## TiSi2-type TiGe<sub>2</sub>(100), film thickness 8.7 Å
DFT-LDA results
mean density of states in a window of roughly ±0.2 eV centred on E<sub>F</sub>: 0.666 states/eV per atom

## Hf1 O8 Ti2 Zr1 in Imm2
GGA-PBEsol results
cell parameter a: 6.663 Å
length of lattice vector b: 6.679 Å
lattice constant c: 6.168 Å
theoretical density: 5.970 g/cc
⟨d<sub>NN</sub>⟩: 1.965 Å
Ti–neighbour distance averaged over the 6 closest atoms: 1.975 Å

## Ga1 N1, neutral N self-interstitial, supercell of 36 atoms
GGA-PBEsol results
total spin moment m<sub>s</sub> of the cell: 1 μ_B
maximum spin magnetic moment on a single atom: 0.264 μ_B

## galena (PbS), (110) surface, film thickness 10.6 Å
rSCAN results
CBM depth below vacuum: 4.3 eV
measured: PbS (Fm-3m): electron affinity 4.6 eV (300 K)